At the DFT (PBE) level, ordered Na0.25Li1.75O in Cm (+0.5% (010) biaxial strain) shows an atomic volume of 9.5 Å^3/atom.